DFT results

HSE06 predicts that a Ga dangling bond (backed by two As and one O) with added O near the interface of Al2O3 on cation-terminated In0.5Ga0.5As(001) (0.4 Å from interface 1 into the In0.5Ga0.5As, whose upper (001) face is cation-terminated and abuts Al2O3) (remark: one site in one model; the site was built around H, so may be tight; a lower structure may be missing; the passivant also bonds to other atoms; not checked against measurements) has an energy of reaction for passivation, with the atomic chemical potential fixed by O2 molecules and E_F at the centre of the In0.5Ga0.5As band gap (negative if energy is released) of -1.87 eV and a passivation reaction energy (negative if exothermic) from H2O, releasing H2 (Fermi level at mid-gap of In0.5Ga0.5As) of 0.75 eV.
HISS predicts that a Ga dangling bond with N_3 back-bonding and an added O, near the Si3N4/GaN interface on the polar faces (Ga-face GaN(0001)/Si3N4, interface no. 1, 0.6 Å on the GaN side) (remark: one site in one model; the site was built around H, so may be tight; a lower structure may be missing; the passivant also bonds to other atoms; the defect moves or rebonds away from this site; not checked against measurements) has an energy of reaction for passivation, with the atomic chemical potential fixed by O2 molecules and E_F at the centre of the GaN band gap (negative if energy is released) of -3.17 eV and a passivation reaction energy (negative if exothermic) from H2O, releasing H2 (Fermi level at mid-gap of GaN) of -0.41 eV.
r2SCAN+rVV10 predicts that an S vacancy with added O near the interface of amorphous HfO2 on monolayer MoS2 (1.5 Å into the monolayer MoS2 from interface 1) (remark: one site in one model; not checked against measurements) has a passivation reaction energy (negative = exothermic) with O2 molecules as the reservoir, E_F at mid-gap of monolayer MoS2 of -4.31 eV and a passivation reaction energy (negative if exothermic) from H2O, releasing H2 (Fermi level at mid-gap of monolayer MoS2) of -1.82 eV.
HSE06 predicts that a P-site vacancy with O added, near the interface of Al2O3 on InP(001) terminated by In (2.0 Å from interface 1 into the InP, whose upper (001) face is cation-terminated and abuts Al2O3) (remark: one site in one model; includes a wider rearrangement of the stack; not checked against measurements) has an energy of reaction for passivation, with the atomic chemical potential fixed by O2 molecules and E_F at the centre of the InP band gap (negative if energy is released) of -2.61 eV and a passivation reaction energy (negative if exothermic) from H2O, releasing H2 (Fermi level at mid-gap of InP) of 0.01 eV.